DFT results

Formula & Symmetry & Case & Theory & Remark & Result \\
\hline
La2Pt6Zn & - & (0001) film, film thickness ~12 Å, plane indexed on the ordered lattice, Pd replacing the outermost Pt atoms & mBEEF & - & electronic density of states near the Fermi level (within about 0.2 eV) 0.204 states/eV per atom \\
SrI2 (strontium diiodide) & R-3m & - & GW (G0W0 from r2SCAN) & - & calculated bandgap 6.0 eV \\
TaV3Cu2 & Amm2 & - & BEEF-vdW & - & mean atomic volume 14 A^3/atom \\
In3Ga2Al3As8 & Cm & neutral Al-site vacancy (site 3 of 3), 48-atom host supercell, chemical potentials taken from the elemental phases & r²SCAN & doubtful & ΔE_f 3.6 eV \\
TaPd3 & P21/m & - & TM & - & electronic density of states near the Fermi level (within about 0.4 eV) 0.443 states/eV per atom \\
InBi (indium monobismuthide) & Cmce & - & PBEsol & - & length of lattice vector a 11.55 Å; unit-cell edge length b 6.296 Å; c-axis length 6.276 Å \\
InAlS2 & Ima2 & - & LDA & - & directionally averaged hole effective mass (harmonic mean) 0.629 mₑ \\
Hf4Ti3C3N4 & R3m & Mn-for-Ti substitution (site 2 of 3), x_Mn = 11.1% & r²SCAN & - & electronic density of states near the Fermi level (within about 0.4 eV) 0.269 states/eV per atom; spin polarization near the Fermi level -3.94 %; total magnetization of the cell 4.395 Bohr magnetons; largest single-site spin moment (m_max) 4.094 Bohr magnetons \\
Pt3Sn4 & C2/m & - & HSE06 & - & calculated bandgap 0.0 eV \\
Y5Ni2Bi & Fmmm & neutral Ni interstitial, 32-atom cell & r²SCAN & - & electronic density of states near the Fermi level (within about 0.4 eV) 0.878 states/eV per atom \\
AsP & R-3m & sheet, N = 3 layers & r2SCAN+D3(BJ) & - & electronic density of states near the Fermi level (within about 0.2 eV) 0.113 states/eV per atom \\
Sc2NbPt9 & P4/mmm & Ir-for-Pt substitution (site 2 of 4), 1 out of 18 & HSE06 & - & substitution energy 0.9 eV \\
SrMgLaIn & P4mm & - & MVS & - & calculated bandgap 0.0 eV \\
Mn3Ge (0001) surface & P63/mmc & thickness t = 8.2 Å & r²SCAN & - & magnetic moment 1.8 μ_B/atom \\
La3Li3Sb4 & I-43d & - & SCAN+rVV10 & - & mean atomic volume 25 A^3/atom \\
Bi2SnO5 & Cmc21 & - & AM05 & - & conduction-band effective mass 0.81 mₑ \\